Simulation summary

r2SCAN gives Ti5As3 (space group P63/mcm) a magnetisation of 0.13 T and a spin polarisation at Fermi level of 29 %.